{"compound": "monoclinic Co₂Pd₃CrO₆", "space_group": "C2/m, No. 12", "system": "biaxially strained by -1.5% in the (001) plane", "method": "PET-OMat-S (machine-learned potential)", "energy relative to the unstrained structure [meV/atom]": 4.637, "average in-plane stress (tensile positive) [GPa]": -4.664}
{"compound": "cubic Nb₂BiKO₆", "space_group": "Fm3̄m, No. 225", "method": "GGA-PBE", "bulk modulus [GPa]": 180}
{"compound": "monoclinic NiTi₂HfSi₄", "space_group": "Pm, No. 6", "method": "GGA-PBEsol", "unit cell dimension a [angstrom]": 4.960, "lattice parameter b [angstrom]": 3.815, "length of lattice vector c [angstrom]": 6.218, "density ρ [g/cm^3]": 6.407, "average nearest-neighbour interatomic distance [angstrom]": 2.450, "lattice angle β of the conventional cell [degrees]": 101.2}
{"compound": "zinc-blende CdS", "system": "under uniaxial strain of +1% in the [001] direction", "observed": "unstrained CdS (sphalerite, F-43m): band gap = 2.42 eV (298 K)", "method": "GW (G0W0 from PBE)", "calculated band gap [eV]": 1.9}
{"compound": "trigonal ordered W₀.₅Mo₀.₅S₀.₅Se₁.₅", "space_group": "P3m1, No. 156", "system": "+3% [11̄00]/[112̄0] shear strain", "method": "rev-vdW-DF2", "directional harmonic mean hole mass ⟨1/m_h*⟩⁻¹ [m_e]": 0.925, "energy relative to the unstrained structure [meV/atom]": 4.257, "τ [GPa]": 2.286}
{"compound": "orthorhombic ordered Hf₀.₅Zr₀.₅O₂", "space_group": "Cmmm, No. 65", "method": "GGA-PBEsol", "relative energy vs. the I41/a polymorph [meV/atom]": 30.46}
{"compound": "orthorhombic TaTi", "space_group": "Cmmm, No. 65", "method": "GGA-PBE", "maximum first-shell bond length around tantalum [angstrom]": 2.842}
{"compound": "triclinic SnGe₂O₆", "space_group": "P1, No. 1", "system": "P1 chemical order, 67% hetero-pairs", "method": "r²SCAN", "cell volume per atom [Å3/atom]": 15}